Calculations on the gas-phase dissociation HfCl2(OtBu)⁺ → HfCl2⁺ + OtBu with ωB97M-V//ωB97X-D3(BJ) (remark: not checked against measurements) yield a fragmentation energy at 0 K of 5.99 eV. Calculations on the reaction Cu(acac)2* + O* → Cu(acac)* + CH3C(O)2CHC(CH3)O* on Cu(111) (acac: acetylacetonate) with r2SCAN+rVV10//rev-vdW-DF2 (remark: the same calculation in rev-vdW-DF2 missed its lab check; the saddle is only one stage's, and another may be higher; DFT didn't follow the whole path) yield a ΔE‡ from the separately adsorbed reactants of 0.74 eV. Calculations on interstitial O2 in a-InGaZnO4 (cooling rate 270 K/ps) (site: beside a void, form at q = 0: triplet O2, metal bonds: none on either O) with HSE06 (relaxed in HSE06) (remark: a learned potential made the glass; not checked against measurements, and a related check on crystals missed; one site in one model; includes a lasting rearrangement of the glass) yield a trap depth Ec − Et (0/−) of 0.64 eV. Calculations on a H interstitial adjacent to an O interstitial in beta-Si3N4 (charge 0, spin 1/2, about C1 symmetry, nucleus: Si with 4 N at 1.72 to 1.74 Å, 3.04 Å from the atom with the most spin) with hybrid DFT (HSE06) (remark: this charge is never the stable one) yield a net spin within the atom's Voronoi cell of 0.000 electrons. With DFT (LDA), we obtain for Hf0.5Zr0.5O2 in the polar orthorhombic Pca2_1 phase ((011) film, -1% biaxial strain, Hf16Zr16O64 SQS cell, single domain, axis 1 = long axis, axis 3 ∥ P (fluorite reference)) (remark: not checked against measurements) an effective thin-film piezoelectric coefficient d33,f (substrate-clamped, along the surface normal) of -1.38 pm/V. Calculations on Nb6Zn7 in R-3m, rhombohedral (DFT-r2SCAN optimised crystal structure) with DFT (PBEsol) yield a ⟨vF⟩ of 2.89 ×10⁵ m/s. Calculations on the reaction Al(acac)(CH3)* → Al(acac)* + CH3* on Mo(321) (acac: acetylacetonate) with r2SCAN+rVV10//rev-vdW-DF2 (remark: this method puts whole depositions too far uphill) yield an energy of reaction with all species adsorbed separately of -0.64 eV. Calculations on an O atom (neighbours Zn at 1.90 Å (which has 3 O), Zn at 1.98 Å (4 O), Zn at 2.00 Å (4 O), In at 2.24 Å (6 O); 2.55 Å from the defect) at an O vacancy (charge +2; the missing O was bonded to 2 In and 2 Zn; nearest metals Zn at 2.1 Å, In at 2.1 Å, In at 2.5 Å, Zn at 2.7 Å and Zn at 3.3 Å) in amorphous oxide with a metal composition of In:Ga:Zn = 1:1:2 with DFT (r2SCAN) (remark: such values missed their lab check; a learned potential made the glass; the sign means little, as η is near 1) yield a ¹⁷O quadrupolar coupling constant C_Q of -1.57 MHz and a quadrupolar asymmetry parameter ηQ of 0.96.